Calculated properties

Formula; System; Theory; Remark; SD over samples of the formation energy at the ground-state site, q = +1 [eV]; Standard deviation σ over samples of the formation energy E_f(q = -1) at each sample's most stable site, with q = -1 limited to hydride geometries [eV]
hydrogen interstitial (H_i) in amorphous InGaZnO4; Fermi level at the conduction band minimum, against ½H2; HISS; "a learned potential made the glass; not checked against measurements"; 0.19; 0.17